tetragonal Al5 Rh1 Zr1 in P4/mmm | HSE06 | elastic constant C33: 257.7 GPa | elastic constant C44: 74.20 GPa | isotropic Poisson ratio (VRH): 0.232
monoclinic La3 Pt8 Y1 in Cm | HISS (remark: doubtful: the average over energy may be far from the value at the Fermi level itself, and can even change the other way) | density of states within about 0.4 eV of the Fermi energy: 0.335 states/eV per atom
Nb4N5 in I4/m, B substituting for N (4-fold site), 1 in 20 | PBEsol+DMFT | maximum long-time d-shell magnetic moment in the paramagnetic phase: 0.083 μB | maximum equal-time d-shell moment: 1.598 μB
hexagonal Bi2 S6 Ta3 in P6_3/mcm, iron replacing bismuth (FeBi), 1 in 8 | GGA-PBEsol | density of states within about 0.4 eV of the Fermi energy: 0.368 states/eV per atom | spin polarisation of the electronic states near the Fermi level: -15.11 % | cell spin magnetic moment: 2.329 μB | largest local magnetic moment (spin contribution): 2.273 μB